niobium gallium carbide MAX phase by GGA-PBEsol → E_form -0.6 eV per atom
CoGa4Al (I4/mcm) by r²SCAN → E_form -0.1 eV per atom
La3Cu3Bi4 (I-43d) by r²SCAN → E_form -0.8 eV per atom
LiMg6InS8 (Fm-3m) by r²SCAN → E_form -1.5 eV per atom
SrPbNdCoTi2O9 (P3c1) by r2SCAN+rVV10 → E_form -2.9 eV per atom
YHf3N5 (Cmcm) by r²SCAN → E_form -2.0 eV per atom
Cd2Au2O7 (Fd-3m) by HSE06 → E_form -0.2 eV per atom
dititanium oxide (Pbcn) by r²SCAN → E_form -2.0 eV per atom
LiMg2Ag (Fm-3m) by r²SCAN → E_form -0.2 eV per atom
2H-CuGaO2 (P63/mmc) by r²SCAN → E_form -1.5 eV per atom
Ba3Ge4As6 (C2/m) by r2SCANh → E_form -0.7 eV per atom
TaV3B6 (Amm2) by r²SCAN → E_form -0.8 eV per atom